crystal & space group & theory & result \\
\hline
Gd2TiO5 & Pnma & r2SCAN meta-GGA & band-gap shift per unit pressure 6.2 meV/GPa; calculated ∂Eg/∂(ln V) -0.87 eV; calculated volume deformation potential of the minimum direct band gap -0.92 eV; logarithmic volume derivative of the magnetic moment 0.02; bulk modulus under hydrostatic loading 141 GPa \\
monoclinic P4N4F8 & P2_1/c & r²SCAN+rVV10 & hole effective mass at 19 degrees from the direction perpendicular to the ab plane 1.9 m₀ \\
trigonal Ba3LaSb2O9 & P-3m1 & r2SCAN meta-GGA & electronic density of states N(EF) with SO coupling 0.09 per eV per atom \\
monoclinic In2Te3 (indium(III) telluride) & Cm & r²SCAN+rVV10 & ⟨V_Bader⟩(In) 21.6 Å3; ⟨V_Bader⟩(Te) 40.8 Å3 \\